Calculated properties

We ran PBEsol ΔSCF on r2SCAN+rVV10 geometries on a C atom (in C2H5Al; bonded to 2 H, C and Al) of the adsorbed product of the step O-H* + O-AlEt2* → (O)2AlEt* + C2H6 (earlier: AlEt3 monomer binds at O-H and loses Et as C2H6) on amorphous SiO2 bearing 4.1 OH groups per square nanometer (coverage 0.69 per nm²) (remark: its lab check passed, but had no case like this; one small patch, and a learned potential made the glass; the surface is metastable, as it has a lower form; the product may have lower forms) and found that its BE(C 1s) relative to E_vac of the surface prior to adsorption (single-line experimental calibration) is 290.20 eV. We ran PBEsol ΔSCF on r2SCAN+rVV10 geometries on a C atom (in C5H5; bonded to H and 2 C, and to Ru of the surface; one of 5 alike) of reacted MgCp2 (split into C5H5Mg (on Al and Ru) and C5H5 (on Ru)) on clean RuAl(110) (coverage 1.00 per nm²) (remark: its lab check passed, but had no case like this; other products may be lower) and found that its binding energy Eb of the carbon 1s level with respect to the Fermi energy after calibration to one experimental line is 284.43 eV. When a C atom (in C4H10Ga; bonded to 3 H and C; one of 2 alike) of reacted GaEt3 (split into C4H10Ga (on Co and Si) and C2H5 (on Si)) on clean CoSi2(111) with the surface stacking sequence Si/Co/Si (coverage 0.91 per nm²) is calculated with RPBE ΔSCF on r2SCAN+rVV10 geometries (remark: its lab check passed, but had no case like this; other products may be lower), the binding energy Eb of the carbon 1s level with respect to the Fermi energy after calibration to one experimental line is 284.07 eV. We ran r2SCAN ΔSCF on r2SCAN+rVV10 geometries on a C atom (in CH3; bonded to 3 H, and to O of the surface) of reacted CH2 (turned into CH3 (with H from the slab, on O)) on amorphous HfO2 bearing 6.7 OH groups per square nanometer (coverage 0.84 per nm²) (remark: its lab check passed, but had no case like this; one small patch, and a learned potential made the glass; other products may be lower) and found that its BE(C 1s) relative to E_vac of the surface prior to adsorption (single-line experimental calibration) is 290.54 eV. When a C atom (in C9H24HfN3; bonded to 3 H and N; one of 3 alike) of the adsorbed product of the step O-H* + Hf(NEtMe)4 → O-Hf(NEtMe)3* + HNEtMe on (0001)-oriented α-Al2O3 with its surface hydroxylated to 15.3 bridging OH per nm² (coverage 0.73 per nm²) is calculated with PBEsol ΔSCF on r2SCAN+rVV10 geometries (remark: its lab check passed, but had no case like this; the product may have lower forms), the BE(C 1s) relative to E_vac of the surface prior to adsorption (single-line experimental calibration) is 289.26 eV. We ran r2SCAN ΔSCF on r2SCAN+rVV10 geometries on a C atom (bonded to 2 H, C and S) of intact adsorbed EtSH on adsorbate-free β-Si3N4(0001) (coverage 0.67 per nm²) (remark: its lab check passed, but had no case like this; the surface is metastable, as it has a lower form; at best metastable, as a reacted form is lower) and found that its BE(C 1s) relative to E_vac of the surface prior to adsorption (single-line experimental calibration) is 291.42 eV. We ran RPBE ΔSCF on r2SCAN+rVV10 geometries on a C atom (bonded to O and Ru) of intact adsorbed tricarbonyl(1,3-cyclohexadiene)ruthenium on Mo(110)-(2×1) with 0.5 ML of O in threefold hollow sites (coverage 0.89 per nm²) (remark: its lab check passed, but had no case like this; at best metastable, as a reacted form is lower) and found that its binding energy Eb of the carbon 1s level with respect to the Fermi energy after calibration to one experimental line is 286.26 eV. We ran RPBE ΔSCF on r2SCAN+rVV10 geometries on a C atom (bonded to 3 H and C) of intact adsorbed HexSH on pristine ruthenium (0001) substrate (coverage 0.99 per nm²) (remark: its lab check passed, but had no case like this; at best metastable, as a reacted form is lower) and found that its binding energy Eb of the carbon 1s level with respect to the Fermi energy after calibration to one experimental line is 284.40 eV. We ran r2SCAN ΔSCF on r2SCAN+rVV10 geometries on a C atom (in CH3In; bonded to 3 H and In) of reacted InMe3 (split into CH3In (on Ir) and 2 × CH3 (on Ir)) on pristine iridium (111) substrate (coverage 0.98 per nm²) (remark: its lab check passed, but had no case like this; other products may be lower; a charge-transfer final state, so the main line may lie higher) and found that its binding energy Eb of the carbon 1s level with respect to the Fermi energy after calibration to one experimental line is 283.63 eV. When a C atom (bonded to 2 H, N and C; one of 6 alike) of gaseous tris(diethylamido)gallium (Ga(NEt2)3) (isolated molecule) is calculated with r2SCAN ΔSCF on r2SCAN+rVV10 geometries (remark: its lab check passed, but lacked some of these elements), the C 1s ionization potential (IP, relative to vacuum, aligned to one experimental line) is 290.86 eV, the C 1s core-level shift with respect to C bound to 4 H atoms in gaseous CH4 is 0.02 eV, the initial-state contribution to the carbon 1s chemical shift from carbon with 4 bonded hydrogen neighbours in CH4 vapour is 1.10 eV and the final-state contribution to the C 1s core-level shift relative to C bonded to 4 H in gas-phase CH4 is -1.08 eV.